Simulation summary

SnInMg4 (#123); vdW-DF2; density of states within about 0.2 eV of the Fermi level: 0.335 states/eV per atom
ZrC (P6/mmm), on the lattice of ZrO; DFT-PBEsol; density of states within about 0.2 eV of the Fermi level: 0.631 states/eV per atom
Be2AsN3 (#36); DFT-r2SCAN; volume: 9 Å³ per atom
Sn3H12GaN (#160); HSE06+D3; calculated band gap: 4.7 eV